According to PBEsol+D3(BJ)-ATM, cubic SrGeF<sub>6</sub> (Fm-3m, no. 225) has a calculated band gap of 6.34 eV. According to SevenNet-l3i5 (machine-learned potential), Heusler FeCo2Ge (Fm-3m) (-1% biaxial strain in the (110) plane) has an atomic volume of 11.7 Å^3/atom.